Simulation summary

Task: estimate the hybrid DFT (HSE06) result for interstitial O in amorphous ZrO2 (remark: this method failed its lab check; a learned potential made the glass).
Answer: standard deviation over sites of the transition level above valence band (+1/0) 0.27 eV, standard deviation over sites of the transition level above valence band (0/-1) 0.37 eV, standard deviation over sites of the transition level above valence band (-1/-2) 0.19 eV and standard deviation over sites of the transition level above valence band (0/-2) 0.26 eV